Simulation summary

formula & symmetry & case & functional & result \\
\hline
orthorhombic HfS$_{4}$Sr$_{2}$ & Pbam & $\mathrm{F_{S}}$ (next to 2 Hf), on 1 of 16 sublattice sites & SevenNet-0 (machine-learned potential) & substitution energy -1.91 eV \\
(10$\bar{1}$1)-oriented rhombohedral CuIn$_{4}$Pd$_{2}$ surface & R$\bar{3}$m & film thickness 3.6 Å & DFT-HSE06 & computed band gap 0.00 eV \\
Sr3Zn2Sn2 & C2/m & Ca substituting for Sr (12-fold site), 1 in 15 & DFT-PBEsol & density of states within about 0.4 eV of the Fermi level 0.496 states/eV per atom \\
rhombohedral Ti$_{6}$V$_{7}$ & R$\bar{3}$m & neutral $\mathrm{Vac_{Ti}}$ (14-fold site), supercell of 52 atoms, under vanadium-rich conditions & PET-MAD-S 1.6 (machine-learned potential) & formation energy 1.87 eV \\
monoclinic AsS$_{2}$Sb$_{2}$ & C2/m & $\mathrm{Nb_{Sb}}$ (3-fold site), on 1 of 12 sublattice sites & r2SCAN+D3(BJ) & substitution energy 0.78 eV \\
tetragonal CoMnSn$_{4}$ & I422 & - & DFT-HSE06 & net magnetic moment 0.78 μB/atom \\
tetragonal CaGePt$_{2}$Si & P4/nmm & - & PET-OMAD-S (machine-learned potential) & elastic constant C11 161.9 GPa; elastic constant C12 81.54 GPa; elastic constant C13 118.4 GPa; elastic constant C33 175.6 GPa; elastic constant C44 40.26 GPa \\
B20 AlPd & - & - & DFT-HSE06 & computed band gap 0.00 eV \\